Simulation summary

the Σ53 (6-41)[11-2] symmetric tilt grain boundary in diamond-cubic Si by r2SCAN (remark: not checked against measurements) → ideal work of cleavage of the bulk crystal on the GB planes 3.38 J m⁻²
(31-42)-twin boundary in A3-structured Zr by r2SCAN (remark: not checked against measurements) → ideal work of cleavage of the bulk crystal on the GB planes 3.59 J m⁻²
Σ85 (760)[001] symmetric tilt grain boundary in fcc Al by r2SCAN (remark: not checked against measurements) → ideal work of cleavage of the bulk crystal on the GB planes 2.26 J m⁻²
fcc Au Σ59(7-13)/[11-2] symmetric tilt boundary by r2SCAN (remark: not checked against measurements) → ideal work of cleavage of the bulk crystal on the GB planes 2.19 J m⁻²